Simulation summary

DFT-r2SCAN predicts that Nb3Se4 (C2/m, No. 12) has a Nb 4d contribution to N(E_F) in states per eV per Nb atom of 0.44 and a Se 4p contribution to N(E_F) in states per eV per Se atom of 0.069. r2SCAN+U shifted to the HSE06 gap gives Rb2Mn(SO4)F3 (P21/c, No. 14) a n (λ = 589 nm, E at 30° to a) of 1.52, a real part of the refractive index for E ∥ b at 589 nm of 1.57 and a refractive index at 32° from [001] at a wavelength of 589 nm of 1.59. DFT-r2SCAN gives CaLa2PdO6 (P21/c) a mean Bader charge on calcium atoms of 1.53 e, a mean Bader charge on lanthanum atoms of 2.15 e, a mean Bader charge on palladium atoms of 1.48 e and a mean Bader charge on oxygen atoms of -1.22 e. DFT-r2SCAN gives La6RhPd5 (Immm) a formation energy per atom of -0.76 eV atom⁻¹. r2SCAN+U predicts that Ag5CuF8 (Cm, No. 8) has a formation energy relative to the convex hull of 36 meV per atom and a D_calc of 6.53 g/cc. DFT-r2SCAN gives Mg2MnN2 (C2/m, No. 12) a modulus of rigidity of 70.6 GPa, an elastic modulus of 173 GPa, a Poisson's ratio ν of 0.23, a D_calc of 3.69 g/cc, a modulus of hydrostatic compression of 95.6 GPa and a universal elastic anisotropy index of 0.91. DFT-r2SCAN gives Sc3RhCu2 (P-3m1) a hyperbolic window width of 0.00 eV and a mean imaginary dielectric constant ε₂ due to interband transitions at wavelengths of 800 to 2500 nm of 23. r2SCAN shifted to the HSE06 gap gives Ti3SnO8 (P2, No. 3) a zero-frequency electronic refractive index of 2.28, an ε_∞ of 5.20, a refractive index at 589 nm of 2.36, an optical birefringence (λ → ∞) of 0.121, a birefringence value (Δn) at λ = 589 nm of 0.145 and an Abbe number V_d of 21. DFT-r2SCAN predicts that Rh3Pt3Sn2 (Pmmm, No. 47) has a Rh 4d orbital occupancy per atom of 8.3, a rhodium 4d band centre (filled states only, Fermi level at zero) of -2.38 eV, a Pt 5d orbital occupancy per atom of 8.9, a platinum 5d band centre (filled states only, Fermi level at zero) of -3.50 eV, a Sn 5s orbital occupancy per atom of 1.4 and a tin 5s band centre (filled states only, Fermi level at zero) of -7.81 eV. r2SCAN+U predicts that tetragonal tungsten bronze K2CeNb5O15 has a V_zz(K) of 1.63 ×10²¹ V/m², an EFG asymmetry parameter η at the K site of 0.48, a magnitude of the K quadrupole coupling constant of 2.37 MHz and a maximum potassium nuclear quadrupole resonance (NQR) frequency of 1.23 MHz. DFT-r2SCAN gives NiCu5 (Amm2) an optical dielectric constant (real part, 633 nm) of -12 and an imaginary part of the dielectric function at 633 nm of 16. DFT-r2SCAN gives V2RhPt9 (P4/mmm, No. 123) a m(V) of 1.51 μB and a m(Rh) of -0.45 μB.